Computed values

Ge(100)-(2×1), with one SH and one H on each dimer, and every SH on the same side of the row, reaction S-H* + TiCl4 → S-TiCl3* + HCl (first ligand exchange), 1.28 nm² cell | HSE06-D3(BJ)//r2SCAN+rVV10 with a ωB97M-V cluster correction (remark: r2SCAN+rVV10 missed its lab check on barriers) | activation barrier (from the adsorbed state): 0.98 eV | transition-state energy (relative to the separated reactants): 0.37 eV | reverse barrier (from the adsorbed products): 0.20 eV | overall barrier (largest rise from any state to a later one, desorption included): 0.98 eV
α-cristobalite SiO2(101) with 4.9 single silanols per nm², etch step (*O)SiF3 + HF(g) + NH3(g) → *OH + NH3(g) + SiF4(g) (HF breaking the last Si-O back bond, with NH3 as the proton's relay), 1.63 nm² cell | HSE06-D3(BJ)//r2SCAN+rVV10 (remark: r2SCAN+rVV10 missed its lab check on barriers; a barrierless path may exist; a higher saddle may lie on the way; a lower path may exist; a proton is already shared or passed in the adsorbed state; the saddle covers only a later part of the step) | activation barrier (from the adsorbed state): 0.75 eV | overall barrier (largest rise from any state to a later one, desorption included): 1.87 eV
β-Si<sub>3</sub>N<sub>4</sub>(0001) with 6.0 × 10¹⁴ NH<sub>2</sub>/cm² and 6.0 × 10¹⁴ NH/cm², etch step (*N)TiF3 + HCl(g) → *NH + TiClF3(g) (HCl breaking the last Ti-N back bond; once the site has reacted with 2 HF; Ti in place of the reacting Si atom; the site also has a dative bond to *NH; the site also has a dative bond to *NH2), 1.50 nm² slab model | rev-vdW-DF2//r2SCAN+rVV10 (remark: r2SCAN+rVV10 missed its lab check on barriers; a higher saddle may lie on the way; a lower path may exist; a proton is already shared or passed in the adsorbed state; the reference surface relaxed to a lower form) | activation barrier (from the adsorbed state): 3.97 eV
Cl-terminated Si(100)-(2×1), one Cl per dimer atom, etch step (*Si)2(*SiCl)SiCl + Cl(g) → (*Si)2SiCl2 + *SiCl• (Cl• breaking the Si-Si dimer bond; biaxially strained by -2%), A = 1.14 nm² per surface cell | HSE06-D3(BJ)//r2SCAN+rVV10 (remark: this method missed its lab check on barriers; a barrierless path may exist; its electronic state is in doubt; semilocal DFT tends to lower or remove radicals' barriers; the saddle may be that of another motion) | activation barrier (from the adsorbed state): 0.09 eV | overall barrier (largest rise from any state to a later one): 0.09 eV